Ta located at the Σ7 (321)[-111] symmetrical tilt grain boundary in body-centred cubic Mo, one impurity atom per 0.93 nm² by r²SCAN (remark: not checked against measurements) → solute energy at the fracture surface, left in place after cleavage, relative to substitutional solution in bulk Mo (negative = segregates) 0.07 eV
Ta at the Mo(110)/TiN(111) coincidence interface with N-terminated TiN, 1 solute per 0.98 nm², 14:13 surface unit cell match, twist angle 0.8°, TiN strain 0.2% and -2.7% by r²SCAN (remark: not checked against measurements; an idealized interface, with no sites tried inside the TiN; the fracture surfaces are metastable) → ΔE_seg (free surface) for a solute moving from a bulk Mo substitutional site onto the Mo fracture surface, negative if bound -0.06 eV
titanium at the coincidence-lattice interface of molybdenum (110) with the tantalum-terminated (0001) face of WC-type TaN, 1 solute per 1.05 nm², 15:14 surface unit cell match, twist angle 0.4°, TaN strain 1.4% and -0.7% by r²SCAN (remark: not checked against measurements; an idealized interface, with no sites tried inside the TaN; the host has moments that may be an artifact) → surface segregation energy, substitutional solute in bulk Mo to the TaN fracture surface, negative if bound 0.50 eV